{"compound": "In4N2SbAs", "space_group": "Pmm2", "system": "1 + 1 superlattice", "method": "DFT-PBEsol", "mean distance from As to its 4 nearest neighbours [Å]": 2.592}
{"compound": "ordered AlSb0.5As0.5", "space_group": "Pmc21", "system": "1/1 SL", "method": "DFT-PBE", "mean distance from As to its 4 nearest neighbours [Å]": 2.509}
{"compound": "InAlSbAs", "space_group": "Pm", "system": "2/2 SL", "method": "DFT-PBE", "mean distance from As to its 4 nearest neighbours [Å]": 2.608, "mean distance from Sb to its 4 nearest neighbours [Å]": 2.766}
{"compound": "InGa2AlAs4", "space_group": "Pm", "method": "DFT-PBEsol", "mean distance from As to its 4 nearest neighbours [Å]": 2.502}
{"compound": "InBAl2Sb2AsP", "space_group": "Pmm2", "system": "1 + 1 superlattice", "method": "DFT-PBEsol", "mean distance from As to its 4 nearest neighbours [Å]": 2.402}
{"compound": "In2GaAlAs4", "space_group": "Pm", "method": "DFT-PBE", "mean distance from As to its 4 nearest neighbours [Å]": 2.586}
{"compound": "In2GaAlSb2As2", "space_group": "Pmm2", "system": "2/2 SL", "method": "DFT-r2SCAN", "mean distance from As to its 4 nearest neighbours [Å]": 2.592}